Simulation summary

1. Y$_2$BiTe [#166]: GGA-PBEsol lattice parameter a 4.367 Å, c-axis length 21.25 Å, ρ$_{calc}$ 7.299 g/cm³, average nearest-neighbor distance 3.080 Å
2. MgSiO$_3$ [#12], (001)-plane biaxial strain: +2.4%: r²SCAN lattice parameter a 12.80 Å, b 2.961 Å, c-axis length 5.546 Å, ρ$_{calc}$ 3.225 g/cm³, average nearest-neighbor distance 1.704 Å, min. O–1NN distance 1.595 Å; vs experimental value: unstrained MgSiO3 (phase not stated): density 3.19 g/cm³ (monoclinic)
3. La$_3$Tl$_3$S$_3$TeSe$_2$ [#8]: r²SCAN lattice parameter a 7.602 Å, b 13.17 Å, c-axis length 8.068 Å, ρ$_{calc}$ 6.117 g/cm³, average nearest-neighbor distance 3.036 Å, β angle of the conventional unit cell 108.4 degrees
4. FeCu$_4$S$_4$ [#121], +2% uniaxial strain parallel to [001]: r²SCAN lattice parameter a 5.295 Å, c-axis length 10.74 Å, ρ$_{calc}$ 4.834 g/cm³, average nearest-neighbor distance 2.295 Å, min. S–1NN distance 2.289 Å, longest S–X distance (X = first-shell neighbor) 2.306 Å
5. Ba$_2$Sn$_3$O$_8$ [#12], (001)-plane biaxial strain: +0.75%: HSE lattice parameter a 12.70 Å, b 6.531 Å, c-axis length 5.437 Å, ρ$_{calc}$ 5.967 g/cm³, average nearest-neighbor distance 2.136 Å, min. Sn–1NN distance 2.042 Å
6. LiHg$_2$BSe$_4$ [#82], (001)-plane biaxial strain: -3%: r²SCAN lattice parameter a 5.558 Å, c-axis length 11.65 Å, ρ$_{calc}$ 6.781 g/cm³, average nearest-neighbor distance 2.268 Å, min. Li–1NN distance 2.478 Å, longest Li–X distance (X = first-shell neighbor) 2.478 Å
7. WNi$_3$In$_2$ [#123]: r²SCAN lattice parameter a 2.887 Å, c-axis length 10.32 Å, ρ$_{calc}$ 11.37 g/cm³, average nearest-neighbor distance 2.652 Å
8. MgLaCu$_2$ [#225], (111)-plane biaxial strain: +2.4%: r²SCAN lattice parameter a 6.927 Å, ρ$_{calc}$ 5.812 g/cm³, average nearest-neighbor distance 2.803 Å, min. Mg–1NN distance 2.742 Å, longest Mg–X distance (X = first-shell neighbor) 3.086 Å, relative change in the (111) interplanar spacing -2.657 %